r2SCAN+rVV10 predicts that PtSeO3 (C2/m) has an electron mass (along b) of 0.71 m_e, an electron mass (at 7° from [10−1]) of 1.0 m_e and an electron mass (at 6° from [101]) of 5.2 m_e. r2SCAN meta-GGA gives orthorhombic Sc$_{2}$Pd$_{5}$In (Pbam, orthorhombic) an energy of formation of -0.9 eV per atom. r2SCAN+rVV10 gives monoclinic Rb$_{3}$Bi$_{2}$InS$_{6}$ (C2/m, monoclinic) a band centre from the valence band top (filled shells, In 5s) of -5.64 eV, an electrons per atom (filled shells, In 5p) of 1.6, an electrons per atom (filled shells, S 3p) of 4.9 and a band centre from the valence band top (filled shells, S 3p) of -1.76 eV. r2SCAN+U predicts that trigonal BaFeRuO$_{6}$ (P312, trigonal) has a net moment of 0.0 μB per atom.